First-principles data

Formula  Space group  Functional  Remark  Result
ordered Rb0.5Na0.5NbO3  Pm  SG4  doubtful: the cell's symmetry or starting geometry may have kept it from a lower structure  hole mass (harmonic mean over directions) 1.544 m_e
Zn2PbSeS3  Cm  r2SCAN  -  hole mass (harmonic mean over directions) 0.288 m_e
RuYKH6  F-43m  r2SCAN  doubtful  hole mass (harmonic mean over directions) 5.788 m_e
ZrSn2S3Se3  R3  OFR2  -  hole mass (harmonic mean over directions) 0.470 m_e
Cs2PdBr3Cl  Amm2  EV93  doubtful  hole mass (harmonic mean over directions) 4.668 m_e
BaSr2ZnSi2O8  P-3m1  vdW-DF3-opt2  doubtful  hole mass (harmonic mean over directions) 3.889 m_e
AlGaNSb  Cc  mBJ  doubtful  hole mass (harmonic mean over directions) 1.639 m_e
YLa3S8  P1  r2SCAN  -  hole mass (harmonic mean over directions) 1.164 m_e; shear modulus (Hill average) 22.12 GPa; Young's modulus (Hill average) 59.76 GPa; Poisson's ratio (Hill average) 0.351; longitudinal speed of sound in a polycrystal 4.846 km/s
ZnCaBaAs2  Cmc2_1  HISS  -  hole mass (harmonic mean over directions) 0.324 m_e
ordered Cd0.25Hg0.25Zn0.5Te  P3m1  TASK  -  hole mass (harmonic mean over directions) 0.240 m_e
ordered FrNa3Te1.5Se0.5  Fmm2  r2SCAN  -  hole mass (harmonic mean over directions) 1.461 m_e
Cd3BeSe2Te2  Cmm2  PBEsol  -  hole mass (harmonic mean over directions) 0.548 m_e; shear modulus (Hill average) 19.02 GPa; Young's modulus (Hill average) 50.74 GPa; Poisson's ratio (Hill average) 0.334; longitudinal speed of sound in a polycrystal 3.666 km/s